{"compound": "the reaction Ta((CH3)3CN)(N(CH3)2)2(NH)* → Ta((CH3)3CN)(N(CH3)2)(NH)* + N(CH3)2* on N-terminated ε-TaN(10-11)", "method": "rev-vdW-DF2", "Ta-N distance in the transition state (breaking bond) [Å]": 3.08, "magnitude of the transition state's imaginary frequency (rigid slab) [cm-1]": 73, "net Bader charge on the adsorbate in the transition state [e]": -0.93, "zero-point correction to the forward barrier [eV]": -0.05}